Computed values

crystal  symmetry  theory  result
Co2Cu  No. 139  EAM (force field)  C44 94.49 GPa; Poisson's ratio (Hill) 0.324; longitudinal acoustic velocity (polycrystalline average) 5.166 km/s; S-wave velocity of the polycrystalline material 2.638 km/s; θD from the mean sound velocity 391.5 K
Ag2Au3Cu7  No. 115  PET-OMat-S (machine-learned potential)  C44 44.17 GPa
ordered Ba0.5Sr0.5Si2  No. 119  PET-OMAD-S (machine-learned potential)  C44 31.93 GPa
Y4SbAsS3  P-6m2  SevenNet-l3i5 (machine-learned potential)  C44 26.55 GPa; max. Γ phonon freq. (computed cell) 324.4 cm^-1; energy relative to the composition-weighted average of Y4As2S3 and Y4Sb2S3 in their P-6m2 forms 33.10 meV atom⁻¹; Poisson's ratio (Hill) 0.361; longitudinal acoustic velocity (polycrystalline average) 4.351 km/s; S-wave velocity of the polycrystalline material 2.027 km/s
GeSSe  No. 156  PET-OMat-S+D3(BJ) (machine-learned potential)  C44 7.35 GPa; Poisson's ratio (Hill) 0.299
rhombohedral AlF3  -  PET-MAD-S 1.6 (machine-learned potential)  C44 82.87 GPa; Poisson's ratio (Hill) -0.010; longitudinal acoustic velocity (polycrystalline average) 6.339 km/s; S-wave velocity of the polycrystalline material 4.505 km/s; θD from the mean sound velocity 659.2 K
ordered AlS0.5Se0.5  No. 187  MACE-MPA-0+D3(BJ) (machine-learned potential)  C44 15.44 GPa; max. Γ phonon freq. (computed cell) 428.5 cm^-1
KCuMnS2  I-4m2  GGA-PBEsol  C44 12.51 GPa; largest atomic spin magnetic moment 4.037 μ_B; Poisson's ratio (Hill) 0.286; longitudinal acoustic velocity (polycrystalline average) 4.208 km/s; S-wave velocity of the polycrystalline material 2.303 km/s; θD from the mean sound velocity 282.9 K
In2GaAlS6  R3  PET-OMat-S+D3(BJ) (machine-learned potential)  C44 19.61 GPa; max. Γ phonon freq. (computed cell) 365.6 cm^-1; energy relative to the composition-weighted average of Ga3AlS6 and In3AlS6 in their R3 forms 11.74 meV atom⁻¹; Poisson's ratio (Hill) 0.348; longitudinal acoustic velocity (polycrystalline average) 5.190 km/s; S-wave velocity of the polycrystalline material 2.504 km/s
Al3O6Sc  No. 146  GGA-PBEsol  C44 117.1 GPa; max. Γ phonon freq. (computed cell) 709.6 cm^-1; Poisson's ratio (Hill) 0.268; longitudinal acoustic velocity (polycrystalline average) 9.749 km/s; S-wave velocity of the polycrystalline material 5.486 km/s; θD from the mean sound velocity 865.9 K
In4AlAs5  R3m  PET-OMAD-S (machine-learned potential)  C44 22.50 GPa; Poisson's ratio (Hill) 0.295; Vickers hardness (empirical model) 3.933 GPa; longitudinal acoustic velocity (polycrystalline average) 4.126 km/s; S-wave velocity of the polycrystalline material 2.224 km/s; θD from the mean sound velocity 245.9 K
Ru3Ta2Ti  No. 123  PET-OMat-S (machine-learned potential)  C44 74.93 GPa